nitrogen substituting for oxygen together with added hydrogen near the amorphous Al2O3/amorphous InGaZn4O7 interface, z = 6.4 Å into amorphous InGaZn4O7, with z = 0 at interface 1 by DFT (r2SCAN) (remark: one site in one model; one charge is only metastable; the glass itself may hold the carrier; includes a wider rearrangement of the stack; the same calculation in HSE06 missed its lab check) → transition level above valence band of amorphous InGaZn4O7 (+1/0) -0.03 eV
an O vacancy with added NH near the interface of amorphous HfO2 on amorphous InGaZn4O7, 0.6 Å into the amorphous InGaZn4O7 from interface 1 by DFT (r2SCAN) (remark: one site in one model; the glass itself may hold the carrier; the passivant doesn't stay bonded at the defect; the same calculation in HSE06 missed its lab check) → transition level above valence band of amorphous InGaZn4O7 (+3/0) 0.46 eV